Computed values

AuPt (Pm-3m, cubic) / PBE+rVV10L / density of electronic states g(E) within roughly 0.2 eV on either side of the Fermi level 0.745 states/eV per atom / average Fermi velocity 4.332 10⁵ m/s
PtTaS4 (P2/m, monoclinic) / PBE+D3(BJ) / density of electronic states g(E) within roughly 0.2 eV on either side of the Fermi level 0.573 states/eV per atom
ordered Sn0.25Si0.25Ge0.5 (P6_3mc, hexagonal) / DFT-PBEsol / density of electronic states g(E) within roughly 0.2 eV on either side of the Fermi level 0.045 states/eV per atom
indium metal (In) (P6/mmm, hexagonal) / PBE+D3 / density of electronic states g(E) within roughly 0.2 eV on either side of the Fermi level 0.530 states/eV per atom
B2 FeCo / PW91 / density of electronic states g(E) within roughly 0.2 eV on either side of the Fermi level 0.715 states/eV per atom / average Fermi velocity 3.483 10⁵ m/s / spin polarisation in the vicinity of the Fermi level -60.09 % / maximum spin magnetic moment on a single atom 2.805 Bohr magnetons [observed: ordered moment 2.8 μB (for Fe, ordered alloy, approximate, neutron diffraction and magnetization)]
MoTiHf2Si4 (Pm, monoclinic), -2% equibiaxial strain in (001) / WC / density of electronic states g(E) within roughly 0.2 eV on either side of the Fermi level 0.497 states/eV per atom
Ga2NbTi (Pmmm, orthorhombic), -1.5% equibiaxial strain in (001) / DFT (LDA) / density of electronic states g(E) within roughly 0.2 eV on either side of the Fermi level 0.474 states/eV per atom / average Fermi velocity 4.927 10⁵ m/s / energy relative to the unstrained structure 6.906 meV atom⁻¹ / mean biaxial stress (tension positive) -4.585 GPa
NbZrO4 (P-4m2), +2.4% biaxial strain in the (001) plane / DFT-PBE (remark: doubtful: the average over energy may be far from the value at the Fermi level itself, and can even change the other way) / density of electronic states g(E) within roughly 0.2 eV on either side of the Fermi level 0.650 states/eV per atom
hcp ruthenium metal / DFT-PBE / density of electronic states g(E) within roughly 0.2 eV on either side of the Fermi level 0.811 states/eV per atom / average Fermi velocity 6.692 10⁵ m/s
Ti2GaAl (Cmmm), +1.5% uniaxial strain along [010] / DFT-PBE / density of electronic states g(E) within roughly 0.2 eV on either side of the Fermi level 0.860 states/eV per atom / average Fermi velocity 3.216 10⁵ m/s / energy relative to the unstrained structure 1.142 meV atom⁻¹ / uniaxial stress (tension positive) 1.815 GPa
Ru3LaSi2 (P6/mmm, hexagonal), -2.4% equibiaxial strain in (0001) / DFT-PBE (remark: doubtful) / density of electronic states g(E) within roughly 0.2 eV on either side of the Fermi level 1.042 states/eV per atom
Hf3Nb3C4 (P3m1) / r²SCAN+rVV10 / density of electronic states g(E) within roughly 0.2 eV on either side of the Fermi level 0.430 states/eV per atom
NiPtCo2 (C2/m, monoclinic), +3.6% equibiaxial strain in (001) / SCAN / density of electronic states g(E) within roughly 0.2 eV on either side of the Fermi level 0.762 states/eV per atom / average Fermi velocity 3.795 10⁵ m/s / spin polarisation in the vicinity of the Fermi level -58.08 % / maximum spin magnetic moment on a single atom 2.052 Bohr magnetons
fluorite-type cobalt disilicide, +1.6% (001) biaxial strain, out-of-plane dimension fixed / DFT-PBEsol / density of electronic states g(E) within roughly 0.2 eV on either side of the Fermi level 0.353 states/eV per atom / average Fermi velocity 7.288 10⁵ m/s / energy relative to the unstrained structure 8.067 meV atom⁻¹ / mean biaxial stress (tension positive) 6.189 GPa
WN (P63mc), +3% biaxial strain in the (0001) plane, other dimensions held / DFT (LDA) / density of electronic states g(E) within roughly 0.2 eV on either side of the Fermi level 0.781 states/eV per atom / average Fermi velocity 3.491 10⁵ m/s
AlIn3N3Sb (Pmm2, orthorhombic), applied [100]–[001] shear of +1.2% / DFT-PBE / density of electronic states g(E) within roughly 0.2 eV on either side of the Fermi level 0.155 states/eV per atom
Si5CGe4 (R3m) / r²SCAN+SOC / density of electronic states g(E) within roughly 0.2 eV on either side of the Fermi level 0.061 states/eV per atom
PdAu (R-3m), -0.5% biaxial strain in the (10-10) plane / r²SCAN+rVV10 / density of electronic states g(E) within roughly 0.2 eV on either side of the Fermi level 0.578 states/eV per atom / average Fermi velocity 5.492 10⁵ m/s / energy relative to the unstrained structure 0.593 meV atom⁻¹ / mean biaxial stress (tension positive) -1.172 GPa
ZnCuFeMo (P4mm, tetragonal) / DFT-PBEsol / density of electronic states g(E) within roughly 0.2 eV on either side of the Fermi level 0.610 states/eV per atom / average Fermi velocity 3.473 10⁵ m/s / spin polarisation in the vicinity of the Fermi level -34.91 % / maximum spin magnetic moment on a single atom 2.412 Bohr magnetons
VTaBe2C2 (P-6m2, hexagonal) / DFT-PBEsol / density of electronic states g(E) within roughly 0.2 eV on either side of the Fermi level 0.467 states/eV per atom
FeMoPBi (Pm), on the lattice of FeMoPSb / revPBE / density of electronic states g(E) within roughly 0.2 eV on either side of the Fermi level 0.700 states/eV per atom / spin polarisation in the vicinity of the Fermi level -15.30 % / maximum spin magnetic moment on a single atom 0.741 Bohr magnetons
NiPt2Ge2 (Amm2, orthorhombic), 2.5 GPa / DFT-r2SCAN / density of electronic states g(E) within roughly 0.2 eV on either side of the Fermi level 0.393 states/eV per atom
In2NAs (P-4m2, tetragonal) / DFT-PBEsol (remark: doubtful) / density of electronic states g(E) within roughly 0.2 eV on either side of the Fermi level 0.144 states/eV per atom
TaV3C4 (P-6m2) / WC (remark: doubtful) / density of electronic states g(E) within roughly 0.2 eV on either side of the Fermi level 0.652 states/eV per atom